Crystal	Space group	Case	Method	Remark	Principal ³¹P hyperfine value (smallest in size) [MHz]	Principal ³¹P hyperfine value (middle in size) [MHz]	Principal ³¹P hyperfine value (largest in size) [MHz]
3C-GaP	-	vacancy–N complex (V(Ga)–N(P)), charge -2, spin 1/2, about C1 symmetry, nucleus: P with 3 Ga at 2.34 to 2.37 Å, with the most spin	hybrid DFT (HSE06)	the isotropic part lacks core polarization	411	415	832
cubic InP	F-43m, cubic	vacancy–O complex (V(In)–O(P)), charge -1, spin 1/2, about Cs symmetry, nucleus: P with 3 In at 2.55 Å, with the most spin	hybrid DFT (HSE06)	the isotropic part lacks core polarization	44.3	45.3	760
4H-SiC	-	P–Be complex (P(Si)–Be(Si)), 4H polytype, charge 0, spin 1/2, on the hexagonal site of Si and the quasi-cubic site of Si, about C1 symmetry, nucleus: P with 4 C at 1.78 to 1.84 Å, part of the defect, 4.51 Å from the atom with the most spin	hybrid DFT (HSE06)	the isotropic part lacks core polarization	-0.72	-1.16	2.23
hafnon (HfSiO4)	-	P–F complex (P(Si)–F(O)), charge +1, spin 1/2, about Cs symmetry, nucleus: P with 3 O at 1.54 Å, part of the defect and with the most spin	hybrid DFT (HSE06)	this charge is never the stable one; the isotropic part lacks core polarization	2267	2271	2791